First-principles data

## a single Mo adatom on one layer of pseudomorphic Co on Rh(111)
DFT (PBEsol) results
remark: the same calculation in r2SCAN+rVV10 missed its lab check on metal adatoms; the added element's arrangement is assumed; one such structure, met by chance
Ead from the free atom, after surface incorporation or rearrangement: -6.542 eV

## Al8Mo3 (C2/m), 0.2 at.% excess Al, cell with β = 101°
RPBE + transition-state theory with r2SCAN vibrations results
remark: the same calculation in r2SCAN missed its lab check on diffusion in compounds; a lower path may exist
-d ln D/d(1/kBT) at 300 °C, D being the net-transport (not tracer) diffusivity of Al along b: 3.11 eV
log10 of the mass-transport (non-tracer) diffusion coefficient of Al along the b axis in cm²/s at 100 °C: -42.2
log10 of the mass-transport (non-tracer) diffusion coefficient of Al along the b axis in cm²/s at 300 °C: -27.5
log10 of the mass-transport (non-tracer) diffusion coefficient of Al along the b axis in cm²/s at 400 °C: -23.5